[r2SCAN+rVV10] Sc3Pd7Au2 intermetallic in Cmmm: theoretical density = 11.14 g/cc, E_compound − E_competing phases = -8 meV per atom, atomisation energy per atom = 5.18 eV per atom, DOS at EF = 0.15 per eV per atom
[r2SCAN meta-GGA] scandium indium aluminum sulfide Sc2In3Al3S12 in P312: theoretical density = 2.40 g/cc, E_compound − E_competing phases = 83 meV per atom, atomisation energy per atom = 4.30 eV per atom
[r2SCAN meta-GGA] Li3Nb7Pd2 intermetallic in P4/mmm: theoretical density = 7.14 g/cc, E_compound − E_competing phases = 41 meV per atom, DOS at EF = 0.79 per eV per atom
[DFT (PBEsol)] Sc4AlB4N3 in R-3m: theoretical density = 3.85 g/cc, E_compound − E_competing phases = 130 meV per atom, DOS at EF = 0.17 per eV per atom
[r2SCAN meta-GGA] bismuth nickel oxide BiNi2O4 in Fd-3m: theoretical density = 7.76 g/cc, E_compound − E_competing phases = 87 meV per atom, atomisation energy per atom = 4.38 eV per atom, DOS at EF = 0.31 per eV per atom
[r2SCAN meta-GGA] calcium lead zirconium oxide Ca2PbZr3O9 in Pnma: theoretical density = 5.86 g/cc, E_compound − E_competing phases = 21 meV per atom, atomisation energy per atom = 6.60 eV per atom
[r2SCAN+U] alpha-CuMoO4: theoretical density = 4.31 g/cc, E_compound − E_competing phases = 12 meV per atom
[r2SCAN meta-GGA] Ra7Th(BO3)6 in R-3: theoretical density = 6.69 g/cc, E_compound − E_competing phases = -6 meV per atom, atomisation energy per atom = 6.29 eV per atom
[r2SCAN meta-GGA] calcium tin nitride Ca9Sn3N2 in P-3m1: theoretical density = 3.44 g/cc, E_compound − E_competing phases = -18 meV per atom, atomisation energy per atom = 3.64 eV per atom, DOS at EF = 0.47 per eV per atom
[r2SCAN meta-GGA] lithium yttrium sulfide LiY3S4 in Pm-3m: theoretical density = 4.04 g/cc, E_compound − E_competing phases = -18 meV per atom, atomisation energy per atom = 5.45 eV per atom, DOS at EF = 0.21 per eV per atom
[r2SCAN+U] cesium copper oxide Cs3Cu5O4 in P2_1/c: theoretical density = 4.71 g/cc, E_compound − E_competing phases = -4 meV per atom
[r2SCAN meta-GGA] WSi2 in Fddd: theoretical density = 9.92 g/cc, E_compound − E_competing phases = 26 meV per atom, atomisation energy per atom = 6.05 eV per atom, DOS at EF = 0.04 per eV per atom; vs measured: WSi2 (I4/mmm): density 9.86 g/cm³
[r2SCAN meta-GGA] nickel beryllium phosphide NiBeP in Pnma: theoretical density = 4.72 g/cc, E_compound − E_competing phases = 286 meV per atom, atomisation energy per atom = 4.11 eV per atom, DOS at EF = 0.59 per eV per atom
[rev-vdW-DF2] SrHf2O2N2 in R-3m: theoretical density = 7.90 g/cc
[r2SCAN meta-GGA] Ni3InGa2 intermetallic in P6/mmm: theoretical density = 8.06 g/cc, atomisation energy per atom = 4.02 eV per atom, DOS at EF = 0.442 per eV per atom
[r2SCAN meta-GGA] GaO in P63/mmc: theoretical density = 5.47 g/cc, E_compound − E_competing phases = 163 meV per atom, atomisation energy per atom = 4.45 eV per atom
[r2SCAN meta-GGA] PdHg intermetallic in P6_3/mmc: theoretical density = 13.98 g/cc, E_compound − E_competing phases = 93 meV per atom, atomisation energy per atom = 2.41 eV per atom, DOS at EF = 0.32 per eV per atom; vs measured: PdHg (potarite, P4/mmm): density 14.88 g/cm³ (measured on natural mineral)
[r2SCAN meta-GGA] Nb4MoSi2P in I4/mcm: theoretical density = 7.49 g/cc, atomisation energy per atom = 6.20 eV per atom, DOS at EF = 0.589 per eV per atom
[r2SCAN meta-GGA] Sc3ZrC3N in Pm-3m: theoretical density = 4.57 g/cc, atomisation energy per atom = 6.58 eV per atom, DOS at EF = 0.52 per eV per atom
[r2SCAN meta-GGA] TiCu7 intermetallic in Fm-3m: theoretical density = 8.37 g/cc, atomisation energy per atom = 3.90 eV per atom, DOS at EF = 0.711 per eV per atom
[r2SCAN+rVV10] cadmium zinc beryllium telluride Cd2ZnBe7Te10 in P-4m2: theoretical density = 5.38 g/cc, E_compound − E_competing phases = 37 meV per atom, atomisation energy per atom = 3.27 eV per atom
[DFT (PBEsol)] Li3NiIr5Zn intermetallic in Cm: theoretical density = 14.08 g/cc, E_compound − E_competing phases = 25 meV per atom, DOS at EF = 0.67 per eV per atom
[r2SCAN meta-GGA] CaPb5 intermetallic in P4/mmm: theoretical density = 9.83 g/cc, E_compound − E_competing phases = 19 meV per atom, atomisation energy per atom = 2.95 eV per atom, DOS at EF = 0.31 per eV per atom
[r2SCAN meta-GGA] cesium rubidium calcium hydride CsRbCa2H6 in Fm-3m: theoretical density = 2.67 g/cc, E_compound − E_competing phases = 9 meV per atom, atomisation energy per atom = 2.47 eV per atom
[revTPSS] SrAg2SiSe4 in I-42m: theoretical density = 5.44 g/cc
[HSE06 hybrid DFT] Cu3BSe4 in I-42m: theoretical density = 5.73 g/cc
[r2SCAN meta-GGA] SrPb2Ge2O7 in R-3c: theoretical density = 6.15 g/cc, E_compound − E_competing phases = -1 meV per atom, atomisation energy per atom = 4.88 eV per atom
[DFT (PBEsol)] Mg4HfSn(CN2)2N4 in P2/m: theoretical density = 5.05 g/cc, E_compound − E_competing phases = 42 meV per atom
[r2SCAN+U] lithium titanium oxide Li3Ti2O5 in Immm: theoretical density = 3.77 g/cc, E_compound − E_competing phases = 31 meV per atom, DOS at EF = 0.11 per eV per atom
[r2SCAN meta-GGA] calcium tantalum nitride Ca6Ta7N14 in P-1: theoretical density = 8.47 g/cc, E_compound − E_competing phases = 12 meV per atom, atomisation energy per atom = 6.43 eV per atom, DOS at EF = 0.24 per eV per atom
[r2SCAN meta-GGA] Lu5Y5Pt8Cu2Sn2Sb8 in I-4: theoretical density = 10.13 g/cc, E_compound − E_competing phases = 19 meV per atom, atomisation energy per atom = 5.28 eV per atom
[r2SCAN meta-GGA] YMnCo4 intermetallic in I-4m2: theoretical density = 7.52 g/cc, E_compound − E_competing phases = 28 meV per atom, atomisation energy per atom = 4.48 eV per atom, DOS at EF = 0.77 per eV per atom